Formula & Symmetry & Case & Theory & Ionisation energy [eV] \\
\hline
CsTlF2 & C2/m & (001) surface, 10.8 Å film & PBEsol & 5.3 \\
(112̄0) MnScCsBr₆ surface & P312, trigonal & d_slab = 6.8 Å & PBEsol & 6.1 \\